Computed values

crystal & symmetry & system & theory & WF [eV] \\
\hline
Pt$_{3}$Ca$_{4}$ & R$\bar{3}$m & (10$\bar{1}$1)-oriented surface, slab thickness = 8.3 Å & HSE06 & 2.41 \\
Mg5Zr4 & I4/mmm & (101) surface, 7.6 Å film & PBEsol & 3.66 \\
PtAg & - & (10-11) film, about 9 Å thick ({20-21} on the underlying hexagonal axes), with Cu for the outermost Ag & LDA & 4.98 \\
TaNbWMo3 & P21/m & (100) surface, 13.5 Å film & PBEsol & 4.61 \\